Simulation summary

When NaAgF$_{2}$ (Fd-3m, no. 227) (ion: Na, by: vacancy, directions: 1) is calculated with r2SCAN (on a learned potential's structures, which DFT didn't relax again where its forces were small, with any size correction from that potential's own relaxations), the migration barrier for Na by vacancies is 0.64 eV.
When NaYCl$_{4}$ (P2/m, no. 10) (ion: Na, by: vacancy, directions: 1) is calculated with r2SCAN+rVV10 (on a learned potential's structures, which DFT didn't relax again where its forces were small, with any size correction from that potential's own relaxations), the migration barrier for Na by vacancies is 0.42 eV.